First-principles data

[DFT-HSE06] ZB GaAs, W_i center, charge +3, spin 3/2, about Td symmetry, nucleus: As with 4 Ga at 2.45 to 2.47 Å, 6.33 Å from the atom with the most spin, mean of 24 alike: ⁷⁵As nuclear quadrupole coupling constant = 13.2 MHz, electric field gradient asymmetry parameter = 0.55, net unpaired spin inside the atomic Voronoi polyhedron = 0.002 electrons, p-orbital spin population in the atom's PAW sphere = 0.001 electrons